Computed values

monoclinic (P21/c) HfO2 with Gd on 12.5% of the cation sites, Ti on 6.25% of the cation sites and compensating vacancies on 3.12% of the O sites, stress-free, one quasi-random Hf26Gd4Ti2O62 cell by r2SCAN meta-GGA (remark: not checked against measurements; 4f levels left out) => calculated energy gap (counting any defect levels) 3.26 eV
Nb-doped m-ZrO2 (space group P21/c), 12.5% Nb and 3.12% charge-compensating vacancies on the cation sites, 0 GPa, Zr27Nb4O64 quasirandom supercell, single configuration by r2SCAN meta-GGA (remark: not checked against measurements) => calculated energy gap (counting any defect levels) 3.53 eV
tetragonal (P42/nmc) ZrO2 with La on 12.5% of the cation sites and compensating vacancies on 3.12% of the O sites, with the dopants clustered on neighbouring sites, stress-free, Zr28La4O62 cell by HSE06 hybrid DFT (remark: not checked against measurements; the tetragonal cell is distorted, and is tetragonal only on average) => calculated energy gap (counting any defect levels) 5.38 eV
wurtzite GaN containing 16.7 at.% boron relative to total cations, (0001) film, biaxial strain ε = -2%, one quasi-random cation arrangement in a Ga40B8N48 cell by HSE06 on r2SCAN+rVV10 geometries (remark: this method missed its lab check) => calculated energy gap (counting any defect levels) 3.73 eV
180° polarization domain wall on (31-40) in wurtzite-structure CuBr, IDB* with kinks 3.5 u.c. apart, migration step = shift of the existing kinks, +3% biaxial strain ⊥ c by HSE06 on r2SCAN+rVV10 geometries (remark: not checked against measurements; small changes of the gap are unreliable) => calculated energy gap (of a single domain, on the supercell's k-mesh) 2.17 eV, calculated energy gap (with the walls, on the supercell's k-mesh) 2.16 eV, valence band edge relative to the single-domain value -0.04 eV, ΔEc relative to a single domain -0.05 eV
anatase TiO2 supercell of 16 formula units with 1 Ga substituting for Ti and 1 Cl for O, relaxed to zero stress, lowest-energy configuration sampled, SG P1 by DFT-LDA (remark: not checked against measurements) => calculated energy gap 2.14 eV
perovskite SrTiO3:Hf (1 Hf_Ti per 4 f.u.), commensurately strained (111) thin film on SrRuO3, film space group P1 by DD-PBE0 on r2SCAN+rVV10 geometries (remark: not checked against measurements; for one orientation of the dopants) => calculated energy gap 3.70 eV
non-ferroelectric orthorhombic Hf0.5Zr0.5O2 with Pbcn symmetry, lattice-matched to the polar phase's (001) plane under -1% biaxial strain, own minimum-energy orientation, cation disorder from a single Hf16Zr16O64 SQS by HSE06 on r2SCAN+rVV10 geometries (remark: not checked against measurements) => calculated energy gap 6.30 eV